(001) beta-Co surface, 19.0 Å film by PBEsol => E_vac − EF 4.8 eV [experiment: Co (fcc, Fm-3m): work function = 5 eV]
(110) Mn2CoPd surface in P4/mmm, 8.3 Å film by vdW-DF2 => E_vac − EF 4.5 eV
(100) NbW surface in Cmmm, 9.6 Å film by PBE => E_vac − EF 3.8 eV
Fe2Co3Al in P4/mmm, (110) surface, 8.1 Å film by PBE => E_vac − EF 4.7 eV
(100) NaAlGe surface in P4/nmm, 6.3 Å film by RPBE => E_vac − EF 3.6 eV
Nb4S2Te5Se, 2D sheet by r²SCAN+rVV10 (remark: doubtful) => E_vac − EF 5.2 eV
(11-20) Nb4C3 surface in R3m, 4.7 Å film by PBEsol => E_vac − EF 3.8 eV
(110) C1b NiMnSb surface, 6.2 Å film by LDA => E_vac − EF 4.4 eV
(110) Ti2MoAl surface in Fm-3m, 4.4 Å film by PBEsol => E_vac − EF 4.3 eV
(001) 3C-Ag surface, 16.0 Å film by PBE => E_vac − EF 4.0 eV [experiment: work function = 4.64 eV (fcc, single crystal, (001) face)]
MoTe2, Sb on the Te site in a sheet, 12.5% Sb by PW91 (remark: doubtful) => E_vac − EF 4.9 eV
(010) CoAgAs4 surface in P21/c, 9.0 Å film by PBE => E_vac − EF 4.6 eV
(100) PdNiGe2 surface in Pmn21, 5.3 Å film by r²SCAN => E_vac − EF 4.4 eV
Bi2Te3, Zn substituting for Bi in a sheet, 25% Zn by PBEsol+D3(BJ) (remark: doubtful) => E_vac − EF 5.5 eV
RbNiFeAs2 in I-4m2, (100) surface, 5.7 Å film by PBE (remark: doubtful) => E_vac − EF 3.6 eV
(001) CrB-type CaSi surface, 13.5 Å film by PBEsol => E_vac − EF 3.3 eV